| crystal | functional | segregation energy normalized by the number of defects [eV] |
|---|---|---|
| S-decorated Mo Σ5(310) grain boundary (one S atom in each of interstitial voids 1 and 3) | r²SCAN (on a learned potential's structure, grain ang: 15, mesh ang: 32, relaxed ang: 10) | -2.42 |